Simulation summary

## Zn₂Be₂S₃Se [P3m1]
GW (G0W0 from PBE) results
computed smallest direct gap: 3.245 eV

## Nb2Ni21B6 [Fm-3m]
DFT-PBE results
net magnetic moment: 0.00 μB per atom

## C₃Si₃N₈ [Pm]
DFT-PBEsol results
mean distance from the C site to its 4 nearest neighbours: 1.552 Å

## ordered W₀.₅Mo₀.₅S₂ [R3m]
GFN1-xTB (tight binding) results
remark: doubtful: it relaxed to a cell whose proportions differ from the given one's by over 8%
hole mass (harmonic mean over directions): 0.664 m_e

## InNi₄Tb₇Si₁₂ [P4/m]
DFT-PBE results
lattice constant a: 10.10 Å
lattice constant c: 4.152 Å

## ordered Cd₀.₇₅Zn₀.₂₅Se [P3m1], -0.75% biaxial strain in the (0001) plane
DFT-PBEsol results
volume: 26.5 Å³ per atom

## HfAsI [P3m1], -1% biaxial strain in the (0001) plane
DFT-HSE06 results
computed band gap: 1.89 eV

## SnPbO₂, 2D form
revPBE results
remark: doubtful
electron affinity: 3.04 eV

## ordered Ge₀.₂₅Si₀.₇₅O₂ [P4̄], +1.5% biaxial strain in the (001) plane, other dimensions held
rigid-ion Morse (force field) results
remark: doubtful
energy relative to the unstrained cell: 6.548 meV/atom
mean in-plane stress, positive in tension: 3.797 GPa

## AlGa₂BP₄ [Pm], -4.5% biaxial strain in the (001) plane
DFT-r2SCAN results
computed band gap: 0.18 eV

## ZnPbSeTe [R3m]
PW91 results
mean electron effective mass: 0.22 electron masses

## In₄ClSe₂S [Cm]
DFT-PBE results
volume: 29.1 Å³ per atom

## Al₃In₅P₄As₄ [Cm]
DFT-PBEsol results
volume: 24.6 Å³ per atom

## TaP (tantalum monophosphide) [I4₁md], +1.12% shear strain between [100] and [001]
PET-OMAD-S (machine-learned potential) results
energy relative to the unstrained cell: 0.623 meV/atom
shear stress: 1.166 GPa

## Sn₂Cu₃Au₃ [Amm2], +4.5% uniaxial strain along [100]
PET-OMat-S (machine-learned potential) results
volume: 17.5 Å³ per atom

## bcc metallic silver
optB88-vdW results
density of states within about 0.2 eV of the Fermi level: 0.280 states/eV per atom
mean Fermi velocity: 14.19 10⁵ m/s
energy relative to the R-3m structure: 24.96 meV/atom

## ordered GaTe₀.₅S₀.₅ [Ima2], +0.75% biaxial strain in the (001) plane
DFT-PBE results
volume: 26.5 Å³ per atom

## Al8C3Sn3 [C2/m]
DFT (LDA) results
remark: doubtful
density of states within about 0.4 eV of the Fermi level: 0.255 states/eV per atom

## NiIr₂RuSi₈ [Cm]
DFT-PBE results
mean distance from the Ir site to its 8 nearest neighbours: 2.476 Å

## BaTiO2S [Pm], -0.8% uniaxial strain along [010]
SevenNet-0 (machine-learned potential) results
volume: 18.3 Å³ per atom

## Pd2RuPtSi8 [Pmm2]
DFT-PBEsol results
remark: doubtful: it includes the strain energy of another functional's geometry
formation energy: -0.40 eV per atom

## ordered Cd₀.₅Hg₀.₅Se [P4̄m2]
DFT-PBEsol results
remark: doubtful
elastic constant C44: 20.57 GPa
Poisson's ratio (Hill average): 0.380
longitudinal speed of sound in a polycrystal: 3.196 km/s
transverse speed of sound in a polycrystal: 1.404 km/s
elastic Debye temperature: 154.3 K

## GaAlP2 [R3m]
DFT-PBEsol results
lowest optical phonon at the zone centre (negative if imaginary): 89.52 cm⁻¹

## NiCo₁₁Mo₂Ta₂ [Amm2]
EAM (force field) results
remark: without LO-TO splitting
highest zone-center phonon frequency: 302 cm⁻¹